Crystal	Symmetry	Method	Result
XeF8Te	R-3, rhombohedral	r2SCAN+rVV10	formation energy -1.75 eV/atom
Ba2Pd5Ge4	Cmce	r2SCAN meta-GGA	bulk modulus K 84 GPa
YCaSiBO6	Cm, monoclinic	r2SCAN meta-GGA	ρ_calc 3.63 g/cm^3; formation energy with respect to competing phases 41 meV per atom; atomisation energy per atom 6.70 eV/atom
CuPt4K (21-31) surface	P-6m2, hexagonal	r2SCAN meta-GGA	surface energy σ 1.36 J m⁻²